DFT results

1. Sn4Ni in P4/nbm, Al(Sn), 12.5% Al substitution: GGA-PBEsol a 6.167 Å, c-axis lattice parameter 5.628 Å, doped-site bond distance d_avg, averaged over the 2 nearest neighbours 2.513 Å, atomic volume change ΔΩ/Ω_0 -3.775 %
2. HfBiCuS4 in Imma, neutral V(Hf), 28 atoms/cell: r2SCAN meta-GGA mean outward NN displacement Δr around the defect 0.074 Å, largest displacement magnitude among host-lattice atoms 0.310 Å
3. (10-10) Al4MgSr surface in P6/mmm, thickness t = 8.0 Å: r²SCAN+SOC (remark: doubtful) DOS near E_F (about ±0.2 eV) 0.463 states/eV per atom
4. CaZnCdTeO6 in R3: SevenNet-0 (machine-learned potential) atomic volume 13.0 Å³ per atom
5. (100) Ni2Si surface in P4/nmm, thickness t = 15.3 Å: r2SCAN meta-GGA surface energy 2.01 J/m^2
6. Ag2AuPt in C2/m: PET-MAD-S 1.6 (machine-learned potential) E_form -0.03 eV/atom
7. Zr2TiGa2 in P4/mbm, (101) surface, 9.9 Å film: r2SCAN meta-GGA DOS near E_F (about ±0.2 eV) 0.635 states/eV per atom, DOS spin polarization near E_F -0.78 %, largest local magnetic moment (spin contribution) 1.371 μB
8. Ir2RhCo3 in P3m1, (11-20) surface, 7.9 Å film: vdW-DF-C09 magnetization M 0.85 μ_B/atom